According to rev-vdW-DF2, adsorbed CH3N(CH3)CH2CH2NCH2 on Al-terminated Ni2Al3(10-11) has a shortest bond from adsorbate C to surface Al of 2.10 Å, a shortest bond from adsorbate N to surface Al of 1.98 Å, a longest C-N bond length within the adsorbate of 1.51 Å and a C-C bond length within the adsorbate of 1.54 Å.
At the rev-vdW-DF2 level, adsorbed CH3N(CH3)CH2CH on Al-terminated NiAl(100) shows a shortest bond from adsorbate C to surface Al of 2.03 Å, a shortest bond from adsorbate N to surface Al of 2.13 Å, a C-C bond length within the adsorbate of 1.52 Å and a longest C-N bond length within the adsorbate of 1.53 Å.